Formula	Symmetry	System	Method	Result	expt.
Mn3Sn	-	(0001) film, about 8 Å thick, with Ni for the outermost Mn	DFT (PBEsol)	density of states within about 0.2 eV of the Fermi level 0.809 states/eV per atom; spin polarisation near the Fermi level -11.97 %; largest spin moment on one atom 2.533 μB	-
galena (PbS)	Fm-3m	(110) surface, 12.5 Å film	HSE06@PBE	theoretical smallest direct gap 1.556 eV	bulk PbS (rocksalt, Fm-3m): smallest direct gap 0.41 eV (300 K, direct)
ordered Hf0.5Zr0.5O2	P-4m2	-	HSE06@PBE	theoretical widest gap near the Fermi level 6.293 eV; theoretical gap between filled and empty levels 6.293 eV	-
ordered Sn0.5Si0.5O2	P-42_1m	(100) surface, thickness t = 4.5 Å	DFT (LDA)	electron affinity 5.8 eV	-